Calculated properties

DFT-r2SCAN gives monoclinic IrTiYO6 (space group C2/c, #15) a shear modulus μ of 63.9 GPa, a Young's modulus of elasticity of 170 GPa, a transverse contraction ratio of 0.33, a theoretical density of 6.39 g/cm³, an incompressibility K of 162 GPa and a universal anisotropy index A^U of 0.76.
DFT-r2SCAN gives tetragonal Al4IrGd2Ge2 (space group I4/mmm, #139) a nearest-neighbour Ir–Al distance of 2.50 angstrom, a nearest-neighbour Al–Ge distance of 2.81 angstrom and a nearest-neighbour Gd–Ge distance of 3.01 angstrom.